First-principles data

According to r2SCAN+D3(BJ), SiSSe in C2/m has a d_min(Si–any atom) of 2.133 Å.